First-principles data

| Compound | Symmetry | Theory | Rigidity modulus [GPa] | Tensile modulus [GPa] |
|---|---|---|---|---|
| ZrAl2Ge | I4/mmm | DFT (r2SCAN) | 72 | 178 |
| Mg2VN3 | Cmc21 | DFT-PBEsol | 46 | 122 |
| CaLu2Te4 | P2/m | r2SCAN+rVV10 | 26 | 64 |
| Fe3Co4Si | I4/mmm | DFT (r2SCAN) | 121 | 305 |